transfer of one hydrogen atom from Si2H6* to the surface, leaving SiH3SiH2*, on CoSi(100) (Co/Si-terminated, 3.4 preadsorbed CO/nm²), 1.17 nm² of surface per periodic cell / harmonic transition-state theory on optB88-vdW//rev-vdW-DF2 (remark: the same calculation in rev-vdW-DF2 missed its lab check on clean surfaces' barriers; it may split as it lands; no saddle was found on the path) / log10 of the forward rate constant in s⁻¹ (200 °C): 12.7 / log10 of the forward rate constant in s⁻¹ (300 °C): 12.8 / log10 of the forward rate constant in s⁻¹ (400 °C): 12.8
aqueous reaction TiF3-OSi(OH)3 + HF (Ti–O cleavage, Ti silicate cluster model), with 3 extra explicit water molecules and 1 M etchant, route where the new group first attaches to the metal / ωB97M-V/C-PCM//B3LYP-D4 (remark: this method missed its lab check; the change with temperature is unreliable; the metal has fewer neighbors than in many solids, so may react far more easily than its film; the metal may hold too few waters; ωB97M-V's barriers on metals are below measured ones; forms with a further bridge, which can be much lower, were left out) / log10 of the Eyring rate per bond in s⁻¹ (80 °C, 1 mol/L of etchant): 5.8